step in which adsorbed TiF4 and adsorbed AlCl3 react to give adsorbed AlCl3F and adsorbed TiF3 on Al-terminated Al3Ti(110)
functional: optB88-vdW//rev-vdW-DF2
remark: this method puts whole depositions too far uphill
ΔE$_r$ (each adsorbed species calculated separately): 0.88 eV

RuCl(CO)$_3$* ⟶ Ru(CO)$_3$* + Cl* dissociation on the mixed Ru/Si-terminated (110) facet of RuSi (CsCl type)
functional: RPBE//rev-vdW-DF2
remark: this method puts whole depositions too far uphill
ΔE$_r$ (each adsorbed species calculated separately): -0.03 eV

α-cristobalite SiO$_2$(101) with 4.9 single Si-OH groups per nm², reaction O-SiH2(NEt2)* → O-SiH3* + EtN=CHMe (β-hydride elimination; following O-H* + SiH2(NEt2)2 → O-SiH2(NEt2)* + HNEt2; the grafted Si is bonded to one O of the surface), periodic surface cell, 1.63 nm²
functional: HSE06-D3(BJ)//r²SCAN+rVV10
remark: not checked against measurements
reaction energy ΔE$_r$ to the isolated products: 2.17 eV
ΔE$_{rxn}$ (separated products, best site found): 2.12 eV
reaction energy to the adsorbed products, before desorption: 1.39 eV
E$_{des}$ of the gaseous product: 0.78 eV

N(CH$_3$)$_3$ loss from AlH(N(CH$_3$)$_3$)* to give AlH* + N(CH$_3$)$_3$* on RuAl(100) (Al-terminated)
functional: optB88-vdW//rev-vdW-DF2
remark: this method puts whole depositions too far uphill
ΔE$_r$ (each adsorbed species calculated separately): -0.36 eV